Simulation summary

W4Se5Te3 (P3m1) | r2SCAN (remark: doubtful: it includes the strain energy of another functional's geometry) | formation energy per atom -0.35 eV atom⁻¹
AgNi₂Pt₆Fe₃ (C2/m) | WC (remark: doubtful: it includes the strain energy of another functional's geometry) | formation energy per atom -0.12 eV atom⁻¹